First-principles data

According to r2SCAN+rVV10//rev-vdW-DF2, the reaction H2* → 2 H* on Mo(110) precovered with 2.3 (Cp) per nm² (1.75 nm² cell) (remark: the same calculation in rev-vdW-DF2 missed its lab check on clean surfaces' barriers) has a reverse barrier height, E$_{b}$,rev, from products at infinite separation on the surface of 1.16 eV and an E$_{TS}$ relative to the gas-phase reactant of -0.52 eV.